Compound; Case; Functional; Remark; IR band intensity per simulation cell (electric field along the surface normal) [km/mol]
Si(100)-p(2×2) (clean, buckled dimers); "band of the N-C stretch of CH3 bonded to N (mixed with the rock of CH3 bonded to N; N-C stretch of CH2 bonded to C and N; the higher in wavenumber of 2 such; one mode per cell) at the reacting site after the step Hf(NEtMe)4 → Hf(NEtMe)3* + NEtMe*, cell area 1.2 nm²"; r²SCAN+rVV10; "not checked against measurements; this method's intensities are noisy on Si and Ge, and weak ones by twofold or more; the product may have lower forms"; 1.8
α-cristobalite SiO₂(101) surface with 4.9 single silanol groups per nm²; "band of the skeletal bend at CH bonded to two C and Ru (mixed with the antisymmetric Ru-C stretch of CH bonded to two C and Ru; one mode per cell) at the reacting site after the step O-H* + Ru(EtCp)(dmpd) → O-Ru(EtCp)* + Hdmpd (dmpd = 2,4-dimethylpentadienyl), cell area 1.6 nm²"; rev-vdW-DF2; "not checked against measurements; the product may have lower forms"; 2.4
β-Si₃N₄(0001) with 6.0 NH₂/nm² and 6.0 NH/nm²; "band of the antisymmetric N-C stretch of CH3 bonded to N (mixed with the skeletal bend at Si bonded to two C and two N; rock of CH3 bonded to N; one mode per cell) at the reacting site after the step N-H* + SiMe3(NMe2) → N-SiMe2(NMe2)* + CH4, cell area 1.5 nm²"; DFT (PBEsol); "not checked against measurements; the product may have lower forms"; 3.4
α-Al₂O₃(0001) (hydroxylated, bridging OH: 15.3 nm⁻²); "band of the bend of OH bonded to two Al (the highest in wavenumber of 3 such; one mode per cell) at the reacting site after the step O-H* + SiMe3(NMe2) → O-SiMe3* + HNMe2, cell area 1.4 nm²"; rev-vdW-DF2; "not checked against measurements; the product may have lower forms"; 0.7